First-principles data

Task: estimate the LDA result for TaW₅ (P3̄m1).
Answer: density of states within about 0.2 eV of the Fermi energy 0.366 states/eV per atom

Q: What does PBEsol give for NbRu₂Pt (P4/mmm)?
A: The density of states within about 0.2 eV of the Fermi energy is 0.792 states/eV per atom, the Fermi velocity averaged over the Fermi surface is 4.581 10⁵ m/s, the shear modulus (VRH average) is 173.3 GPa, the aggregate Young's modulus Y (VRH) is 435.9 GPa, the elastic constant C11 is 474.4 GPa and the elastic constant C12 is 199.3 GPa.

Q: What does r2SCAN give for Au₅Ag (P6̄2m) (+0.75% shear strain between [0001] and [11-20]) (remark: without LO-TO splitting)?
A: The ω_max(Γ) is 143 1/cm.

Task: estimate the PBEsol result for NbAl₅ (Amm2).
Answer: atomic volume 16.2 Å^3/atom